Computed values

ThNp3O4Se4 [I4mm, no. 107] by GGA-PBEsol → net spin moment 0.75 Bohr magnetons per atom
(110) TiTaMnIr surface [F-43m, no. 216], slab thickness = 8.7 Å by rMS-RPBEl (remark: doubtful) → net spin moment 0.07 Bohr magnetons per atom
NiFe, film, in (110) orientation,, ≈9-Å-thick layer, film plane {100} in the underlying cubic frame, outermost Fe exchanged for Ru by vdW-DF-cx → net spin moment 1.19 Bohr magnetons per atom
FeGa4Al [I4/mcm] by GGA-PBEsol → net spin moment 0.11 Bohr magnetons per atom
Mn2CoSn [F-43m], (110) surface, 8.4 Å film by r²SCAN → net spin moment 2.18 Bohr magnetons per atom
VPtSe4 [C2/m, no. 12], nanosheet, 1 monolayer by BEEF-vdW → net spin moment 0.16 Bohr magnetons per atom
MgFeNi2C [P4/mmm, no. 123] by rev-vdW-DF2 → net spin moment 0.02 Bohr magnetons per atom
(10-10) WCo4Al surface [P-3m1, no. 164], slab thickness = 4.0 Å by BLYP+SOC → net spin moment 0.86 Bohr magnetons per atom
(11-20) Fe3Co2Ni surface [P3m1, no. 156], slab thickness = 4.9 Å by r²SCAN (remark: not the ground state) → net spin moment 2.28 Bohr magnetons per atom
CaCo2B2N [I4/mmm], (100) surface, 6.9 Å film by HSE → net spin moment 0.49 Bohr magnetons per atom
(110) Fe2Co5Ni2Si surface [P4/mmm, no. 123], slab thickness = 6.9 Å by BEEF-vdW → net spin moment 1.33 Bohr magnetons per atom
RhPtNi2 [P4mm, no. 99] by mBEEF → net spin moment 0.69 Bohr magnetons per atom
Nb2MnSi2 [P4/mbm, no. 127] by HSE (remark: not the ground state) → net spin moment 0.64 Bohr magnetons per atom
Nb5Cr4Fe [P4/mmm], (110) surface, 8.6 Å film by GGA-PBEsol → net spin moment 0.18 Bohr magnetons per atom
(110) Mn2FeSn surface [F-43m, no. 216], slab thickness = 8.4 Å by GGA-PBEsol → net spin moment 1.95 Bohr magnetons per atom
ZrFe4Si2 [P42/mnm, no. 136] by r2SCAN+rVV10 → net spin moment 1.29 Bohr magnetons per atom